DFT results

Mn grain-boundary diffusion in the (10-11)[1-210] symmetric tilt GB of HCP Ru
functional: r²SCAN
remark: this method missed its lab check
Mn_Ru–V_Ru pair migration barrier along [1-210]: 1.89 eV
Mn_Ru–V_Ru pair migration barrier along [10-1-2]: 2.40 eV
Mn interstitial(cy) migration barrier along [1-210]: 0.96 eV
Mn interstitial(cy) migration barrier along [10-1-2]: 2.26 eV